Relaxed structures from a DFT study of these cases:
- tetrakis(dimethylamido)hafnium adsorbed on a full inhibitor layer of p-toluidine (bound by toluidine + OH* → C7H8N* + H2O; 4.2 per nm²) on amorphous HfO2 with 6.7 OH per nm²
- the reaction Hf(NMe2)4 → HfC8H24N4(H)* (in which the surface's O-H bond parts, with what it took from the surface in brackets; Hf(NMe2)4 = tetrakis(dimethylamido)hafnium) at a full inhibitor layer of p-toluidine (bound by toluidine + OH* → C7H8N* + H2O; 4.2 per nm²) on amorphous HfO2 with 6.7 OH per nm²
- the reaction [C7H7N]H* + Hf(NMe2)4 → [C7H7N]Hf(NMe2)3* + HNMe2 (Hf(NMe2)4 = tetrakis(dimethylamido)hafnium) at a full inhibitor layer of p-toluidine (bound by toluidine + OH* → C7H8N* + H2O; 4.2 per nm²) on amorphous HfO2 with 6.7 OH per nm²
- the reaction O-H* + Hf(NMe2)4 → O-Hf(NMe2)3* + HNMe2 (Hf(NMe2)4 = tetrakis(dimethylamido)hafnium) at a full inhibitor layer of p-toluidine (bound by toluidine + OH* → C7H8N* + H2O; 4.2 per nm²) on amorphous HfO2 with 6.7 OH per nm²
- tetrakis(dimethylamido)hafnium adsorbed on a full inhibitor layer of p-toluidine (bound by toluidine + OH* → C7H8N* + H2O; 4.2 per nm²), less one molecule per cell, on amorphous HfO2 with 6.7 OH per nm²
- the reaction Hf(NMe2)4 → HfC8H24N4(H)* (in which the surface's O-H bond parts, with what it took from the surface in brackets; Hf(NMe2)4 = tetrakis(dimethylamido)hafnium) at a full inhibitor layer of p-toluidine (bound by toluidine + OH* → C7H8N* + H2O; 4.2 per nm²), less one molecule per cell, on amorphous HfO2 with 6.7 OH per nm²
- the reaction [C7H7N]H* + Hf(NMe2)4 → [C7H7N]Hf(NMe2)3* + HNMe2 (Hf(NMe2)4 = tetrakis(dimethylamido)hafnium) at a full inhibitor layer of p-toluidine (bound by toluidine + OH* → C7H8N* + H2O; 4.2 per nm²), less one molecule per cell, on amorphous HfO2 with 6.7 OH per nm²
- the reaction O-H* + Hf(NMe2)4 → O-Hf(NMe2)3* + HNMe2 (Hf(NMe2)4 = tetrakis(dimethylamido)hafnium) at a full inhibitor layer of p-toluidine (bound by toluidine + OH* → C7H8N* + H2O; 4.2 per nm²), less one molecule per cell, on amorphous HfO2 with 6.7 OH per nm²

They can include metastable forms and reference structures, such as a clean host or a free molecule. Learned potentials proposed many of the starting structures, and made any amorphous part.

A slab (C36H66Hf29N8O59), relaxed in r2SCAN+rVV10 with the first 49 atoms held:
198
Lattice="11.0452 0 0 -0.3012 10.8186 0 0 0 35" pbc="T T F"
H 3.936 6.808 6
O 4.147 7.473 6.655
H 0.503 1.544 7.021
H 2.618 3.776 7.005
O 1.034 0.885 7.479
O 1.971 3.436 7.627
H 6.892 8.544 7.691
O 1.544 9.102 7.869
O 9.528 8.735 8.066
Hf 3.057 7.979 8.209
H 4.377 10.627 8.22
O 2.018 6.307 8.3
O 4.565 9.685 8.311
O 6.901 8.257 8.61
Hf -0.088 9.996 8.559
O 10.165 4.413 8.75
Hf 2.333 1.742 8.914
O 4.261 1.958 8.916
Hf 1.026 4.792 8.981
H 6.879 6.044 8.958
O 9.872 0.572 9.287
O 6.962 5.309 9.578
O 7.571 2.533 9.751
Hf 8.725 8.243 9.782
O 1.72 0.124 9.932
Hf 5.617 9.168 10.042
O 1.548 3.061 10.13
Hf 8.717 4.309 10.109
O 3.958 7.954 10.117
Hf 5.618 2.347 10.356
O 9.403 6.454 10.389
O 10.53 9.066 10.431
O 5.564 0.263 10.567
Hf 8.797 1.012 10.78
O 7.66 9.826 10.836
O 0.983 5.385 10.872
O 5.046 4.194 10.951
O 6.887 7.56 10.973
O 9.74 2.813 11.216
Hf 6.206 5.764 11.69
O 1.466 8.172 11.661
Hf 0.733 10.249 11.7
Hf -0.152 6.857 11.828
Hf 0.517 3.438 11.92
O 7.726 4.499 11.956
O 4.279 2.079 12.061
O 6.846 1.814 12.203
Hf 3.387 7.977 12.179
O 5.192 9.052 12.168
O 9.957 0.176 12.257
O 0.988 1.482 12.345
O 4.16 6.108 12.332
Hf 5.162 0.3 12.647
O 10.285 5.03 12.57
O 2.798 10.17 12.552
Hf 4.013 4 12.739
O 9.389 8.098 12.787
Hf 7.366 8.681 12.764
O 2.084 3.901 13.191
O 6.719 6.868 13.462
O 6.682 10.445 13.532
Hf 7.438 3.11 13.631
O 5.733 4.235 13.63
O 0.445 9.909 13.717
O 0.385 6.874 13.885
Hf 10.769 1.063 13.983
O -0.083 3.142 14.221
O 3.033 8.104 14.246
O 8.833 1.716 14.294
O 4.403 0.179 14.531
Hf 10.223 5.132 14.545
Hf 10.158 8.593 14.734
O 8.274 4.674 14.818
Hf 2.237 10.08 14.761
O 7.914 8.721 14.877
H 5.692 4.947 14.964
O 1.551 1.214 15.099
O 6.508 1.853 15.068
O 3.198 5.202 15.141
Hf 7.908 0.119 15.192
Hf 1.842 3.308 15.205
Hf 1.93 6.8 15.349
O 3.85 2.849 15.403
Hf 7.471 6.627 15.377
O 9.621 10.513 15.355
O 9.492 6.806 15.574
O 0.745 5.065 15.76
O 0.965 8.627 15.827
O 5.818 5.366 15.88
Hf 4.912 1.304 16.126
O 3.165 10.576 16.705
O 6.581 0.048 16.816
Hf 4.161 4.617 16.894
H 9.372 8.532 17.201
N 2.902 6.696 17.346
N 6.992 7.303 17.294
N 2.131 3.671 17.433
H 3.725 7.303 17.369
H 6.309 10.17 17.492
H 2.668 10.518 17.529
H 1.303 1.11 17.621
H 1.559 4.498 17.584
O 4.975 2.77 17.656
H 0.311 6.1 17.693
H 6.199 6.817 17.711
H 7.264 4.261 17.756
C 8.696 8.916 17.952
C 7.466 8.263 18.154
H 5.44 2.803 18.501
C 0.763 6.622 18.53
C 2.112 7.008 18.478
H 10.039 10.468 18.504
C 1.528 1.565 18.582
C 1.97 2.889 18.615
N 5.013 5.374 18.705
C 9.104 9.975 18.743
C 7.289 4.487 18.818
H 9.301 3.799 19.037
H 4.385 5.929 19.28
C 6.728 8.671 19.282
C 6.162 5.076 19.428
H 5.339 0.129 19.465
C 8.443 4.234 19.546
H 3.642 8.083 19.54
H 5.798 8.158 19.507
H 9.969 6.643 19.608
C -0.031 6.937 19.617
C 2.614 7.73 19.565
H 3.871 1.088 19.73
H 0.731 10.632 19.722
C 1.345 0.852 19.766
C 8.343 10.405 19.833
C 2.177 3.482 19.867
H 2.49 4.52 19.914
H 9.146 1.662 20.094
C 7.173 9.7 20.1
C 4.54 0.354 20.192
H 3.667 10.258 20.362
H 6.513 2.1 20.451
C 9.053 0.748 20.686
C 0.473 7.643 20.712
C 1.809 8.035 20.661
C 6.273 5.394 20.791
H 4.983 2.9 20.894
C 8.542 4.534 20.907
H 6.573 10.012 20.949
C 1.553 1.44 21.011
C 1.957 2.774 21.036
H 10.024 0.58 21.158
C 5.718 2.146 21.214
H 10.655 4.768 21.272
H 5.419 5.842 21.291
N 5.085 0.861 21.427
H 8.318 0.926 21.472
C 7.43 5.126 21.507
H 2.233 8.611 21.48
H 10.04 3.172 21.648
H 9.932 8.803 21.573
C 9.791 4.236 21.682
C 10.612 7.993 21.855
H 2.097 3.27 21.99
H 6.189 2.527 22.128
H 9.983 7.143 22.129
H 5.575 8.328 22.104
H 0.753 10.472 22.1
H 4.067 7.415 22.203
C 1.358 0.682 22.29
H 7.467 5.379 22.563
H 9.682 4.522 22.73
H 0.126 8.308 22.737
C 4.798 7.984 22.797
H 2.282 0.663 22.879
H 0.592 1.149 22.919
H 8.753 10.098 23.184
Hf 5.281 0.137 23.313
H 3.965 3.08 23.269
H 7.412 8.973 23.43
H 5.275 7.276 23.494
N 4.17 9.094 23.485
H 8.738 1.678 23.688
H 2.346 8.08 23.813
C 7.886 9.876 23.825
N 7.259 0.166 23.87
C 7.912 1.367 24.349
C 3.848 2.795 24.316
H 7.205 2.199 24.412
C 3.111 8.646 24.364
N 4.368 1.469 24.536
H 2.778 2.867 24.568
H 2.617 9.497 24.838
H 8.278 9.634 24.826
H 4.375 3.542 24.931
H 3.489 7.983 25.157
H 8.341 1.221 25.354
C 4.345 1.084 25.933
H 4.796 0.093 26.072
H 3.32 1.033 26.331
H 4.911 1.789 26.56

A slab (C36H66Hf29N8O59), relaxed in r2SCAN+rVV10 with the first 49 atoms held:
198
Lattice="11.0452 0 0 -0.3012 10.8186 0 0 0 35" pbc="T T F"
H 3.936 6.808 6
O 4.147 7.473 6.655
H 0.503 1.544 7.021
H 2.618 3.776 7.005
O 1.034 0.885 7.479
O 1.971 3.436 7.627
H 6.892 8.544 7.691
O 1.544 9.102 7.869
O 9.528 8.735 8.066
Hf 3.057 7.979 8.209
H 4.377 10.627 8.22
O 2.018 6.307 8.3
O 4.565 9.685 8.311
O 6.901 8.257 8.61
Hf -0.088 9.996 8.559
O 10.165 4.413 8.75
Hf 2.333 1.742 8.914
O 4.261 1.958 8.916
Hf 1.026 4.792 8.981
H 6.879 6.044 8.958
O 9.872 0.572 9.287
O 6.962 5.309 9.578
O 7.571 2.533 9.751
Hf 8.725 8.243 9.782
O 1.72 0.124 9.932
Hf 5.617 9.168 10.042
O 1.548 3.061 10.13
Hf 8.717 4.309 10.109
O 3.958 7.954 10.117
Hf 5.618 2.347 10.356
O 9.403 6.454 10.389
O 10.53 9.066 10.431
O 5.564 0.263 10.567
Hf 8.797 1.012 10.78
O 7.66 9.826 10.836
O 0.983 5.385 10.872
O 5.046 4.194 10.951
O 6.887 7.56 10.973
O 9.74 2.813 11.216
Hf 6.206 5.764 11.69
O 1.466 8.172 11.661
Hf 0.733 10.249 11.7
Hf -0.152 6.857 11.828
Hf 0.517 3.438 11.92
O 7.726 4.499 11.956
O 4.279 2.079 12.061
O 6.846 1.814 12.203
Hf 3.387 7.977 12.179
O 5.192 9.052 12.168
O 9.957 0.176 12.258
O 0.988 1.482 12.345
O 4.16 6.108 12.332
Hf 5.163 0.301 12.646
O 10.285 5.03 12.571
O 2.797 10.169 12.552
Hf 4.013 4 12.741
O 9.389 8.098 12.788
Hf 7.366 8.681 12.764
O 2.084 3.901 13.19
O 6.721 6.868 13.463
O 6.682 10.444 13.534
Hf 7.439 3.111 13.63
O 5.734 4.236 13.63
O 0.445 9.909 13.717
O 0.385 6.874 13.885
Hf 10.769 1.063 13.983
O -0.083 3.143 14.22
O 3.033 8.104 14.247
O 8.833 1.716 14.294
O 4.401 0.184 14.527
Hf 10.223 5.133 14.546
Hf 10.159 8.593 14.736
O 8.274 4.675 14.818
Hf 2.238 10.08 14.758
O 7.913 8.722 14.879
H 5.694 4.95 14.964
O 1.55 1.213 15.1
O 6.509 1.854 15.069
O 3.198 5.203 15.138
Hf 7.909 0.119 15.193
Hf 1.841 3.308 15.204
Hf 1.929 6.8 15.347
O 3.849 2.851 15.398
Hf 7.473 6.629 15.38
O 9.621 10.513 15.356
O 9.493 6.808 15.576
O 0.745 5.065 15.761
O 0.965 8.627 15.827
O 5.818 5.369 15.88
Hf 4.912 1.305 16.124
O 3.172 10.571 16.703
O 6.578 0.048 16.815
Hf 4.16 4.619 16.89
H 9.368 8.558 17.214
N 2.905 6.695 17.342
N 6.998 7.303 17.3
N 2.13 3.667 17.434
H 3.728 7.303 17.36
H 6.303 10.168 17.488
H 2.678 10.508 17.528
H 1.331 1.098 17.597
H 1.559 4.493 17.594
O 4.973 2.773 17.651
H 0.317 6.091 17.704
H 6.207 6.812 17.715
H 7.25 4.23 17.757
C 8.686 8.935 17.963
C 7.461 8.269 18.161
H 5.44 2.809 18.495
C 0.77 6.622 18.534
C 2.117 7.014 18.473
H 10.013 10.499 18.528
C 1.558 1.542 18.563
C 1.98 2.874 18.609
N 5.01 5.372 18.703
C 7.278 4.466 18.816
C 9.081 9.995 18.76
H 9.287 3.766 19.037
H 4.386 5.931 19.278
C 6.717 8.665 19.289
C 6.159 5.071 19.424
H 5.466 0.321 19.488
C 8.435 4.215 19.542
H 3.648 8.102 19.519
H 5.796 8.136 19.515
H 9.98 6.649 19.619
C -0.021 6.947 19.621
C 2.621 7.748 19.551
C 1.396 0.811 19.737
H 3.932 1.175 19.738
H 0.794 10.587 19.681
C 8.313 10.415 19.85
C 2.178 3.456 19.866
H 2.466 4.501 19.925
H 8.99 1.694 20.122
C 7.151 9.695 20.111
C 4.624 0.456 20.188
H 3.804 10.316 20.276
H 6.496 2.277 20.649
C 1.819 8.062 20.647
C 9.002 0.766 20.7
C 0.485 7.665 20.706
C 6.28 5.408 20.781
C 8.543 4.536 20.898
C 1.611 1.384 20.99
C 1.979 2.727 21.028
H 6.549 9.995 20.964
H 10.011 0.664 21.105
H 4.916 2.983 21.066
H 10.682 4.601 21.163
H 5.435 5.875 21.277
C 5.665 2.238 21.372
N 5.081 0.916 21.475
H 8.306 0.884 21.533
C 7.439 5.146 21.494
H 2.244 8.644 21.459
H 9.915 8.797 21.547
C 9.791 4.227 21.672
H 9.93 3.148 21.79
C 10.628 8.023 21.849
H 2.115 3.214 21.988
H 5.549 8.299 22.062
C 1.491 0.583 22.25
H 10.032 7.162 22.164
H 4.041 7.392 22.209
H 0.357 10.698 22.207
H 6.075 2.576 22.333
H 2.099 10.811 22.421
H 7.485 5.419 22.545
H 9.756 4.667 22.671
H 0.141 8.391 22.71
C 4.789 7.963 22.777
H 1.357 1.228 23.12
H 8.8 10.048 23.208
Hf 5.305 0.124 23.332
H 7.432 8.935 23.307
H 3.782 2.971 23.426
H 5.282 7.261 23.469
N 4.183 9.082 23.471
H 8.814 1.582 23.794
H 2.343 8.102 23.825
C 7.899 9.799 23.789
N 7.291 0.104 23.862
C 7.959 1.264 24.415
C 3.133 8.644 24.368
H 7.272 2.112 24.492
C 3.818 2.696 24.48
N 4.419 1.395 24.636
H 8.237 9.478 24.788
H 2.79 2.722 24.873
H 2.67 9.499 24.865
H 4.386 3.474 25.015
H 3.514 7.96 25.142
H 8.351 1.063 25.425
C 4.553 1.006 26.026
H 5.03 0.021 26.112
H 3.577 0.939 26.529
H 5.173 1.718 26.592

A slab (C36H66Hf29N8O59), relaxed in r2SCAN+rVV10 with the first 49 atoms held:
198
Lattice="11.0452 0 0 -0.3012 10.8186 0 0 0 35" pbc="T T F"
H 3.936 6.808 6
O 4.147 7.473 6.655
H 0.503 1.544 7.021
H 2.618 3.776 7.005
O 1.034 0.885 7.479
O 1.971 3.436 7.627
H 6.892 8.544 7.691
O 1.544 9.102 7.869
O 9.528 8.735 8.066
Hf 3.057 7.979 8.209
H 4.377 10.627 8.22
O 2.018 6.307 8.3
O 4.565 9.685 8.311
O 6.901 8.257 8.61
Hf -0.088 9.996 8.559
O 10.165 4.413 8.75
Hf 2.333 1.742 8.914
O 4.261 1.958 8.916
Hf 1.026 4.792 8.981
H 6.879 6.044 8.958
O 9.872 0.572 9.287
O 6.962 5.309 9.578
O 7.571 2.533 9.751
Hf 8.725 8.243 9.782
O 1.72 0.124 9.932
Hf 5.617 9.168 10.042
O 1.548 3.061 10.13
Hf 8.717 4.309 10.109
O 3.958 7.954 10.117
Hf 5.618 2.347 10.356
O 9.403 6.454 10.389
O 10.53 9.066 10.431
O 5.564 0.263 10.567
Hf 8.797 1.012 10.78
O 7.66 9.826 10.836
O 0.983 5.385 10.872
O 5.046 4.194 10.951
O 6.887 7.56 10.973
O 9.74 2.813 11.216
Hf 6.206 5.764 11.69
O 1.466 8.172 11.661
Hf 0.733 10.249 11.7
Hf -0.152 6.857 11.828
Hf 0.517 3.438 11.92
O 7.726 4.499 11.956
O 4.279 2.079 12.061
O 6.846 1.814 12.203
Hf 3.387 7.977 12.179
O 5.192 9.052 12.168
O 9.958 0.175 12.257
O 0.988 1.482 12.345
O 4.159 6.108 12.332
Hf 5.162 0.3 12.647
O 10.285 5.031 12.571
O 2.798 10.17 12.552
Hf 4.013 4 12.739
O 9.389 8.098 12.787
Hf 7.366 8.682 12.764
O 2.084 3.9 13.19
O 6.719 6.868 13.462
O 6.681 10.445 13.533
Hf 7.438 3.111 13.63
O 5.734 4.236 13.628
O 0.445 9.909 13.717
O 0.386 6.874 13.885
Hf 10.77 1.064 13.983
O -0.083 3.142 14.222
O 3.034 8.104 14.247
O 8.833 1.716 14.292
O 4.402 0.182 14.529
Hf 10.223 5.133 14.546
Hf 10.159 8.593 14.735
O 8.273 4.675 14.818
Hf 2.238 10.081 14.76
O 7.914 8.723 14.878
H 5.691 4.95 14.963
O 1.552 1.214 15.098
O 6.509 1.854 15.068
O 3.197 5.203 15.138
Hf 7.909 0.119 15.192
Hf 1.842 3.309 15.205
Hf 1.93 6.801 15.348
O 3.85 2.852 15.402
Hf 7.472 6.629 15.378
O 9.621 10.514 15.356
O 9.493 6.808 15.575
O 0.745 5.066 15.761
O 0.965 8.628 15.828
O 5.817 5.369 15.879
Hf 4.913 1.305 16.125
O 3.169 10.575 16.705
O 6.581 0.05 16.815
Hf 4.16 4.619 16.892
H 9.37 8.534 17.213
N 2.905 6.698 17.344
N 6.99 7.303 17.295
N 2.132 3.671 17.433
H 3.729 7.303 17.365
H 6.307 10.172 17.491
H 2.674 10.515 17.529
H 1.32 1.105 17.614
H 1.557 4.497 17.584
O 4.975 2.773 17.654
H 0.316 6.098 17.698
H 6.196 6.815 17.708
H 7.261 4.25 17.75
C 8.69 8.918 17.961
C 7.458 8.264 18.157
H 5.444 2.805 18.497
C 0.769 6.623 18.532
C 2.116 7.012 18.477
H 10.03 10.469 18.524
C 1.539 1.56 18.576
C 1.972 2.886 18.613
N 5.014 5.373 18.702
C 7.287 4.478 18.811
C 9.093 9.975 18.756
H 9.3 3.79 19.027
H 4.39 5.931 19.278
C 6.713 8.673 19.28
C 6.164 5.071 19.423
H 5.4 0.266 19.472
C 8.444 4.226 19.537
H 3.647 8.094 19.532
H 5.782 8.159 19.5
H 9.977 6.643 19.615
C -0.023 6.94 19.621
C 2.62 7.739 19.56
H 3.893 1.16 19.747
H 0.745 10.623 19.712
C 1.354 0.845 19.759
C 8.325 10.406 19.842
C 2.17 3.48 19.867
H 2.477 4.52 19.916
H 9.09 1.671 20.101
C 7.154 9.701 20.101
C 4.577 0.428 20.19
H 3.735 10.304 20.301
H 6.506 2.209 20.591
C 9.028 0.753 20.692
C 0.481 7.649 20.712
C 1.816 8.047 20.657
C 6.278 5.391 20.785
C 8.546 4.531 20.898
H 6.549 10.013 20.948
C 1.549 1.433 21.006
C 1.944 2.77 21.033
H 4.943 2.95 21.015
H 10.01 0.604 21.144
H 10.669 4.717 21.228
C 5.684 2.199 21.325
H 5.427 5.844 21.284
N 5.076 0.89 21.46
H 8.303 0.915 21.492
C 7.436 5.124 21.499
H 2.241 8.626 21.473
H 9.928 8.793 21.575
H 10.011 3.158 21.682
C 9.795 4.23 21.671
C 10.623 7.995 21.858
H 2.072 3.268 21.989
H 10.007 7.137 22.142
H 5.583 8.305 22.073
H 0.688 10.48 22.089
H 4.075 7.392 22.186
C 1.344 0.673 22.282
H 6.113 2.548 22.274
H 7.476 5.381 22.554
H 9.708 4.565 22.707
H 0.136 8.324 22.735
C 4.813 7.959 22.772
H 2.276 0.604 22.854
H 0.613 1.17 22.929
H 8.754 10.108 23.179
Hf 5.281 0.121 23.327
H 3.811 2.995 23.361
H 7.415 8.975 23.4
H 5.296 7.25 23.463
N 4.192 9.066 23.47
H 8.733 1.674 23.732
H 2.365 8.055 23.8
C 7.888 9.869 23.816
N 7.258 0.156 23.888
C 7.91 1.347 24.39
C 3.752 2.698 24.409
C 3.137 8.612 24.352
H 7.202 2.177 24.474
N 4.339 1.394 24.594
H 2.692 2.717 24.706
H 2.651 9.459 24.842
H 8.283 9.603 24.81
H 4.269 3.464 25.01
H 3.52 7.938 25.134
H 8.345 1.181 25.389
C 4.372 0.992 25.986
H 4.866 0.018 26.098
H 3.362 0.896 26.411
H 4.928 1.71 26.607

A slab (C28H42Hf28N4O59), relaxed in r2SCAN+rVV10 with the first 49 atoms held:
161
Lattice="11.0452 0 0 -0.3012 10.8186 0 0 0 30" pbc="T T F"
H 3.936 6.808 6
O 4.147 7.473 6.655
H 0.503 1.544 7.021
H 2.618 3.776 7.005
O 1.034 0.885 7.479
O 1.971 3.436 7.627
H 6.892 8.544 7.691
O 1.544 9.102 7.87
O 9.528 8.735 8.066
Hf 3.057 7.979 8.209
H 4.377 10.627 8.22
O 2.018 6.307 8.3
O 4.565 9.685 8.312
O 6.901 8.257 8.61
Hf -0.088 9.996 8.559
O 10.165 4.413 8.75
Hf 2.333 1.742 8.914
O 4.261 1.958 8.916
Hf 1.026 4.792 8.981
H 6.879 6.044 8.958
O 9.872 0.572 9.287
O 6.962 5.309 9.578
O 7.571 2.533 9.751
Hf 8.725 8.243 9.782
O 1.72 0.124 9.932
Hf 5.617 9.168 10.042
O 1.548 3.061 10.13
Hf 8.717 4.309 10.109
O 3.958 7.954 10.117
Hf 5.618 2.347 10.356
O 9.403 6.454 10.389
O 10.53 9.066 10.431
O 5.564 0.263 10.567
Hf 8.797 1.012 10.78
O 7.66 9.826 10.836
O 0.983 5.385 10.872
O 5.046 4.194 10.951
O 6.887 7.56 10.973
O 9.74 2.813 11.216
Hf 6.206 5.764 11.69
O 1.466 8.172 11.661
Hf 0.733 10.249 11.7
Hf -0.152 6.857 11.828
Hf 0.517 3.438 11.92
O 7.726 4.499 11.956
O 4.279 2.079 12.061
O 6.846 1.814 12.203
Hf 3.387 7.977 12.179
O 5.192 9.052 12.168
O 9.957 0.176 12.258
O 0.988 1.482 12.346
O 4.162 6.109 12.333
O 2.795 10.166 12.548
Hf 5.169 0.303 12.643
O 10.286 5.031 12.573
Hf 4.013 4 12.741
O 9.389 8.098 12.791
Hf 7.368 8.679 12.765
O 2.084 3.901 13.189
O 6.723 6.868 13.466
O 6.684 10.443 13.533
Hf 7.441 3.115 13.628
O 5.736 4.239 13.628
O 0.443 9.908 13.717
O 0.383 6.873 13.889
Hf 10.771 1.062 13.985
O -0.083 3.143 14.223
O 3.032 8.101 14.247
O 8.835 1.719 14.293
O 4.396 0.192 14.515
Hf 10.223 5.134 14.549
Hf 10.158 8.594 14.741
O 8.274 4.678 14.821
Hf 2.242 10.077 14.751
O 7.914 8.723 14.885
H 5.698 4.951 14.961
O 1.554 1.211 15.099
O 6.506 1.857 15.055
O 3.196 5.206 15.134
Hf 7.91 0.123 15.191
Hf 1.839 3.311 15.205
O 3.848 2.854 15.397
Hf 7.471 6.636 15.387
Hf 1.926 6.801 15.354
O 9.62 10.514 15.361
O 9.493 6.809 15.585
O 0.745 5.063 15.766
O 0.964 8.628 15.83
O 5.819 5.369 15.879
Hf 4.914 1.304 16.113
O 3.201 10.537 16.683
O 6.586 0.073 16.812
Hf 4.16 4.613 16.883
N 6.973 7.319 17.301
H 9.39 8.49 17.328
N 2.134 3.655 17.434
N 2.886 6.683 17.355
H 3.706 7.293 17.392
H 1.458 1.064 17.547
H 6.306 10.211 17.506
H 2.725 10.463 17.517
O 4.977 2.763 17.645
H 1.552 4.464 17.636
H 0.286 6.106 17.686
H 6.174 6.833 17.709
H 7.229 4.203 17.759
C 8.674 8.911 18.023
C 7.41 8.31 18.149
C 1.723 1.478 18.516
H 5.48 2.82 18.466
C 0.747 6.586 18.542
C 2.1 6.956 18.502
C 2.074 2.826 18.593
N 5.001 5.358 18.7
H 10.042 10.405 18.687
C 7.246 4.406 18.825
C 9.062 9.964 18.838
H 9.243 3.675 19.047
C 6.589 8.801 19.188
H 4.372 5.904 19.282
H 5.622 8.332 19.341
C 6.128 5.013 19.434
C 8.393 4.125 19.555
H 9.954 6.589 19.624
C -0.042 6.867 19.645
C 2.617 7.612 19.624
H 3.649 7.95 19.618
H 1.076 10.465 19.586
C 1.655 0.695 19.666
C 8.238 10.458 19.849
C 2.308 3.374 19.859
H 2.55 4.429 19.943
C 6.998 9.837 20.015
H 9.917 1.195 20.396
C 8.974 0.766 20.738
C 1.821 7.871 20.736
H 8.232 1.568 20.762
C 6.235 5.309 20.804
C 0.475 7.515 20.767
H 6.333 10.177 20.804
C 1.89 1.239 20.928
C 8.497 4.427 20.914
C 2.207 2.596 21
H 10.638 4.253 21.082
H 5.395 5.787 21.302
C 7.389 5.024 21.517
H 2.261 8.378 21.588
C 9.742 4.109 21.69
H 10.039 8.759 21.697
H 9.119 0.427 21.77
C 10.625 7.861 21.92
H 2.369 3.054 21.97
H 9.75 3.068 22.027
H 0.836 10.362 22.011
H 9.906 7.062 22.112
C 1.779 0.409 22.173
H 2.757 0.04 22.497
H 9.828 4.737 22.578
H 7.433 5.28 22.572
H 0.147 8.046 22.833
H 1.365 0.993 22.997

A slab (C28H42Hf28N4O59), relaxed in r2SCAN+rVV10 with the first 49 atoms held:
161
Lattice="11.0452 0 0 -0.3012 10.8186 0 0 0 30" pbc="T T F"
H 3.936 6.808 6
O 4.147 7.473 6.655
H 0.503 1.544 7.021
H 2.618 3.776 7.005
O 1.034 0.885 7.479
O 1.971 3.436 7.627
H 6.892 8.544 7.691
O 1.544 9.102 7.87
O 9.528 8.735 8.066
Hf 3.057 7.979 8.209
H 4.377 10.627 8.22
O 2.018 6.307 8.3
O 4.565 9.685 8.312
O 6.901 8.257 8.61
Hf -0.088 9.996 8.559
O 10.165 4.413 8.75
Hf 2.333 1.742 8.914
O 4.261 1.958 8.916
Hf 1.026 4.792 8.981
H 6.879 6.044 8.958
O 9.872 0.572 9.287
O 6.962 5.309 9.578
O 7.571 2.533 9.751
Hf 8.725 8.243 9.782
O 1.72 0.124 9.932
Hf 5.617 9.168 10.042
O 1.548 3.061 10.13
Hf 8.717 4.309 10.109
O 3.958 7.954 10.117
Hf 5.618 2.347 10.356
O 9.403 6.454 10.389
O 10.53 9.066 10.431
O 5.564 0.263 10.567
Hf 8.797 1.012 10.78
O 7.66 9.826 10.836
O 0.983 5.385 10.872
O 5.046 4.194 10.951
O 6.887 7.56 10.973
O 9.74 2.813 11.216
Hf 6.206 5.764 11.69
O 1.466 8.172 11.661
Hf 0.733 10.249 11.7
Hf -0.152 6.857 11.828
Hf 0.517 3.438 11.92
O 7.726 4.499 11.956
O 4.279 2.079 12.061
O 6.846 1.814 12.203
Hf 3.387 7.977 12.179
O 5.192 9.052 12.168
O 9.957 0.176 12.259
O 0.988 1.482 12.346
O 4.162 6.109 12.331
O 2.794 10.165 12.547
Hf 5.172 0.303 12.643
O 10.286 5.031 12.574
Hf 4.013 3.999 12.743
O 9.391 8.098 12.791
Hf 7.37 8.681 12.764
O 2.083 3.901 13.188
O 6.725 6.87 13.465
O 6.685 10.444 13.532
Hf 7.443 3.117 13.626
O 5.738 4.244 13.623
O 0.443 9.908 13.718
O 0.384 6.873 13.89
Hf 10.772 1.063 13.985
O -0.084 3.143 14.223
O 3.03 8.101 14.248
O 8.835 1.72 14.293
O 4.397 0.187 14.513
Hf 10.224 5.135 14.55
Hf 10.158 8.595 14.742
O 8.275 4.678 14.821
Hf 2.242 10.073 14.751
H 5.697 4.959 14.949
O 7.918 8.726 14.882
O 6.504 1.86 15.048
O 1.553 1.213 15.1
O 3.196 5.211 15.129
Hf 7.911 0.126 15.189
Hf 1.839 3.309 15.203
O 3.849 2.858 15.382
Hf 7.471 6.638 15.385
Hf 1.925 6.8 15.358
O 9.621 10.516 15.364
O 9.493 6.81 15.587
O 0.746 5.062 15.769
O 0.965 8.627 15.834
O 5.817 5.375 15.868
Hf 4.912 1.306 16.105
O 3.198 10.543 16.682
O 6.587 0.085 16.81
Hf 4.161 4.617 16.875
N 6.958 7.34 17.285
N 2.139 3.647 17.432
N 2.894 6.669 17.361
H 3.711 7.283 17.395
H 9.398 8.459 17.354
H 6.305 10.228 17.511
H 2.719 10.478 17.515
H 1.419 1.068 17.569
O 4.967 2.762 17.636
H 7.21 4.166 17.62
H 1.549 4.449 17.639
H 0.29 6.106 17.693
H 6.155 6.857 17.687
C 8.679 8.896 18.036
C 7.399 8.324 18.137
H 5.486 2.82 18.448
C 1.728 1.476 18.526
C 0.754 6.582 18.549
C 2.111 6.939 18.51
C 2.107 2.817 18.591
C 7.283 4.369 18.683
N 5.05 5.355 18.676
H 10.072 10.349 18.735
H 9.268 3.584 18.805
C 9.077 9.936 18.862
C 6.567 8.84 19.155
C 6.209 4.994 19.35
H 4.45 5.896 19.29
H 5.581 8.405 19.28
C 8.458 4.057 19.355
H 9.959 6.608 19.626
C 2.635 7.583 19.637
H 3.672 7.904 19.637
H 1.101 10.465 19.607
C 1.7 0.69 19.676
C -0.034 6.874 19.65
C 2.407 3.356 19.847
H 2.666 4.407 19.923
C 8.245 10.449 19.858
C 6.984 9.865 19.992
H 9.966 1.129 20.458
H 10.656 3.608 20.728
C 8.636 4.346 20.707
C 6.392 5.281 20.715
C 1.84 7.853 20.746
C 8.992 0.741 20.761
H 8.286 1.575 20.751
C 0.487 7.52 20.772
H 6.308 10.226 20.762
C 2.006 1.224 20.928
C 2.349 2.575 20.989
H 5.588 5.771 21.259
C 9.911 4.003 21.419
C 7.573 4.967 21.368
H 2.284 8.352 21.601
H 10.105 8.826 21.701
H 9.077 0.402 21.799
H 10.35 4.877 21.907
C 10.639 7.894 21.917
H 2.564 3.027 21.952
H 9.874 7.134 22.087
H 0.944 10.382 22.059
C 1.947 0.39 22.173
H 9.747 3.249 22.195
H 7.673 5.21 22.422
H 2.624 10.781 22.414
H 0.157 8.036 22.841
H 1.635 0.988 23.031
